DFT results

ωB97M-V//ωB97X-D3(BJ) run on gaseous PdCp2, name: bis(cyclopentadienyl)palladium (remark: a ground state's spin is unsure) finished: ground state multiplicity M = 3
ωB97M-V//ωB97X-D3(BJ) run on gaseous IrHCl3I finished: multiplicity of the most stable spin state = 3
ωB97M-V//ωB97X-D3(BJ) run on gaseous CoI(CO)3 finished: multiplicity of the most stable spin state = 3
ωB97M-V//ωB97X-D3(BJ) run on gaseous IrO(Me-amd)(CO), Me-amd: N,N'-dimethylacetamidinate finished: multiplicity of the most stable spin state = 3
ωB97M-V//ωB97X-D3(BJ) run on gaseous Mo(CO)5(NMe3)⁺, cation of: pentacarbonyl(trimethylamine)molybdenum finished: ground state multiplicity M = 2
ωB97M-V//ωB97X-D3(BJ) run on gaseous MnCp(CO)(OH2)⁺, cation of: aqua(carbonyl)(cyclopentadienyl)manganese finished: ground state multiplicity M = 6
ωB97M-V//ωB97X-D3(BJ) run on gaseous Fe(CO)4(NMe3)⁺, cation of: tetracarbonyl(trimethylamine)iron finished: ground state multiplicity M = 2
ωB97M-V//ωB97X-D3(BJ) run on gaseous Cr(CO)4(NMe3)⁺, cation of: tetracarbonyl(trimethylamine)chromium (remark: a ground state's spin is unsure) finished: ground state multiplicity M = 4
ωB97M-V//ωB97X-D3(BJ) run on gaseous Rh(CH3O)F5 (remark: spin-contaminated; a ground state's spin is unsure) finished: multiplicity of the most stable spin state = 2
ωB97M-V//ωB97X-D3(BJ) run on gaseous Pd(NH2)(acac)⁺, cation of: (acetylacetonato)(amido)palladium finished: ground state multiplicity M = 2
ωB97M-V//ωB97X-D3(BJ) run on gaseous Co(tmeda)(C2H5)Cl, tmeda: tetramethylethylenediamine finished: multiplicity of the most stable spin state = 4